First-principles data

DFT (r2SCAN) predicts that a freestanding [2-1-10]-oriented nanowire, 0.81 nm in diameter, of osmium in P6$_{3}$/mmc (10 atoms in one repeat length) (remark: not checked against measurements; magnetic here, unlike the bulk, perhaps spuriously) has an excess energy over the bulk crystal (0 K) of 1.707 eV/atom and an excess energy per nominal surface area (0 K) of 3.93 J/m².
DFT (r2SCAN) gives an O atom (bonded to 2 In and 1 Ga; 2.35 Å from the defect) at an O vacancy (charge +2; the missing O was bonded to 2 In and 1 Ga; nearest metals In at 2.1 Å, Ga at 2.5 Å, In at 2.6 Å, In at 3.2 Å and In at 3.3 Å) in a-InGaO (In:Ga = 1:1) (remark: not checked against measurements; a learned potential made the glass; includes a lasting rearrangement of the glass; without the cell's charged background, about 0.2 eV higher per unit of positive charge; with the core hole its sign may differ) an initial-state O 1s binding-energy shift (relative to its element's mean in the defect-free film) of -0.14 eV and an initial-state O 1s binding-energy shift (relative to the same atom without the defect) of 0.15 eV.
DFT (r2SCAN) gives a Zn atom (bonded to 5 O; 3.34 Å from the defect) at interstitial H (charge -1; as H on metal; nearest metals Zn at 1.8 Å, In at 1.9 Å, Zn at 2.7 Å, Ga at 2.7 Å and In at 2.8 Å) in InGaZnO$_{4}$ in a low-density amorphous state at 5.24 g/cm³ (remark: such values missed their lab check; a learned potential made the glass; usually not the lowest form at this charge; includes a lasting rearrangement of the glass) a quadrupole coupling C_Q of ⁶⁷Zn of 17.9 MHz and a field-gradient asymmetry η of 0.15.
ωB97M-V/C-PCM//B3LYP-D4 predicts that the aqueous oxidation of the Si-Si bond of SiH(OH)2-SiH3 (a cluster model of silicon) by H2O2 (3 further explicit waters, etchant at 1 mol/L, multistep oxidation) (remark: this method missed its lab check) has a Gibbs energy barrier at 25 °C (largest rise from the reactants or any minimum reached first) of 93.9 kJ/mol and a log10 of the Eyring rate per bond in s⁻¹ (25 °C, 1 mol/L of etchant) of -3.7.
transition-state theory on RPBE//r2SCAN+rVV10 predicts that the etch step (*Si)SiCl3 → *SiCl + SiCl2(g) (SiCl2 leaving; once the site has reacted with 2 HCl) on (2×1) Si(100) with H on every dimer atom, one each (surface unit cell of 1.18 nm²) (remark: r2SCAN+rVV10 missed its lab check on barriers; the products lie above the transition state) has a log10 of the rate constant of crossing the barrier in s⁻¹ (25 °C) of -11.4, a log10 of the rate constant of crossing the barrier in s⁻¹ (250 °C) of -0.6 and a log10 of the rate constant of crossing the barrier in s⁻¹ (600 °C) of 5.1.
HISS predicts that an O vacancy near the interface of amorphous HfO2 on amorphous InGaZn4O7 (1.8 Å into the amorphous HfO2 from interface 1, total charge +2, reaction: H in the O vacancy + H on a nearby anion → the vacancy + H2) (remark: one path at one site in one model; may include a change elsewhere in the stack; the reactants have a lower arrangement; not checked against measurements) has a forward barrier of 0.09 eV and a reaction energy (final less initial state) of -0.82 eV.
LAK with a full core hole on r2SCAN geometries predicts that an O atom (neighbours In at 2.16 Å (which has 5 O), In at 2.18 Å (5 O), In at 2.29 Å (6 O), In at 2.32 Å (7 O)) in a-In–Ga–Zn–O with cation ratio In:Ga:Zn = 10:1:1 (pristine structure from quench run 2, 1 eV line broadening, absolute energy scale set by the measured peak of ZnO) (remark: not checked against measurements; a learned potential made the glass) has a peak cross-section of the O K-edge absorption (1st of 2 peaks) of 1.39 Mb and a peak cross-section of the O K-edge absorption (2nd of 2 peaks) of 0.73 Mb.
ωB97M-V//PBE0-D3(BJ) gives the gas-phase reaction cyclo[C(CH2CH3)(SiH3)CHCHCHCH] → cyclo[C(SiH3)CHCHCHCH] + C2H5 a reaction enthalpy at 298 K of 297.0 kJ/mol.